Simulation summary

A C atom (bonded to 3 H and C) of intact adsorbed EtSH on anatase TiO2(001) hydroxylated to 4.7 terminal OH groups/nm² (0.78 nm⁻² coverage) was studied in r2SCAN on r2SCAN+rVV10 geometries (remark: the real surface's full reconstruction is left out), where its Q_Bader of C (ground state) equals 0.03 e, its final-state partial charge on C from Bader analysis, including the charge of the core hole equals -1.07 e and its Bader electron gain ΔN of the adsorbate in response to core ionization (overestimates the transferred charge) equals 0.11.

Within TASK, interstitial H near the interface of nitrided SiO2 on 4H-SiC(11-20) (within amorphous SiO2, 5.5 Å off interface 1, attached to 1 O in charge state q = +1, to 1 Si in charge state q = -1) (remark: one site in one model; shallow levels aren't counted; its depth differs with its charge) is found to have a thermodynamically stable charge state with EF at the 4H-SiC valence band maximum of 1 e and a stable defect charge in the n-type limit (EF = E_CBM) of 4H-SiC of -1 e.

Within r2SCAN-D4/SMD//B3LYP-D4, the aqueous cleavage of the Si-O bond of SiF3-OB(OH)3⁻ (a cluster model of borosilicate glass) by acid hydrolysis with H3O⁺ (3 additional explicit H₂O, etchant at 1 mol L⁻¹, associative reaction path) (remark: this method missed its lab check) is found to have a maximum Gibbs energy rise from the reactants or any minimum to a later transition state at 25 °C of 22.6 kJ/mol and a log10 of the pseudo-first-order Eyring rate constant per bond in s⁻¹ at 25 °C and 1 mol/L etchant of 8.8.

Within r2SCAN+rVV10, an inhibitor layer of imidazole (bound by imidazole → imidazole*) on a-SiO2 with an OH site density of 4.1 sites/nm² (surface cell area 1.45 nm², 0.7 molecules nm⁻²) (remark: one patch of a glass that a learned potential made; the slab has a lower form; this layer may not form) is found to have an average Bader charge on each molecule's largest adsorbed fragment of 0.09 e and a change in the surface-normal dipole moment per cell compared with the uninhibited surface, positive if its positive end is on the vacuum side of -0.08 e Å.

Within r2SCAN+rVV10, N2H4 on the bare (010) surface of orthorhombic NiSi (Pnma, b the shortest lattice parameter) (molecularly adsorbed at 0.89 per nm²) (remark: the thin slab distorts; the surface is metastable, as it has a lower form; at best metastable, as a reacted form is lower in r2SCAN+rVV10) is found to have a net Bader charge of the adsorbate of -0.06 e and a ΔWF on adsorption of -0.43 eV.

Within harmonic transition-state theory on rev-vdW-DF2, CH3CH2CH3* → CH3CH2CH2* + H* on the Si-terminated C54-TiSi2(111) surface (remark: this method missed its lab check on barriers) is found to have a log10 of the rate constant of the forward reaction in s⁻¹ at 200 °C of -2.2, a log10 of the rate constant of the forward reaction in s⁻¹ at 300 °C of 0.2, a log10 of the rate constant of the forward reaction in s⁻¹ at 400 °C of 1.9, a log₁₀(k_−1/s⁻¹), reverse step, per site with θ = 1 for each reacting adsorbate, T = 300 °C of 1.9 and a log10 of the reaction probability per gas-surface collision at 300 °C of -12.4.

(cyclopentadienyl)trimethoxohafnium adsorbed on a full inhibitor layer of acetylacetone (enol) (bound by Hacac + NH2* → C5H7O2* + NH3; 3.4 per nm²), less one molecule per cell, on non-crystalline Si3N4 with 4.3 surface NH2 and 4.3 surface NH per square nanometer (lateral cell area 1.16 nm², under 10 Pa of gas) was studied in transition-state theory on rev-vdW-DF2//r2SCAN+rVV10 (remark: not checked against measurements; one patch of a glass that a learned potential made; the slab has a lower form; with estimated vibrations), where its log10 of the equilibrium fractional coverage by the intact molecule at 250 °C, ignoring reactions equals -12.7.

Within RPBE//rev-vdW-DF2, the reaction Ni(acac)2* + O* → Ni(CH3C(O)CHC(CH2)O)(acac)* + OH* on Ni(111) (acac: acetylacetonate) (remark: the barrier may be too low, as DFT didn't follow the whole path) is found to have a barrier height from the separately adsorbed reactants of 0.69 eV.